compound, theory, grain-boundary segregation free energy ΔG_seg [eV], segregation energy at the most favorable site [eV], volume change per solute atom [Å3]
magnesium in aluminum at 450 K, r²SCAN, -0.335, -0.421, 5.55
indium in copper at 500 K, r²SCAN, -0.587, -0.925, 9.81
germanium in copper at 900 K, r²SCAN, -0.376, -0.565, 3.68
tantalum in nickel at 750 K, r²SCAN, -0.520, -0.629, 6.73
chromium in copper at 500 K, r²SCAN, -0.312, -0.399, 3.88
Mg in Cu at 500 K, r²SCAN, -0.471, -0.618, 5.38
bismuth in copper at 900 K, r²SCAN, -1.00, -1.52, 16.3
Sn in Ni at 700 K, r²SCAN, -0.731, -1.01, 8.63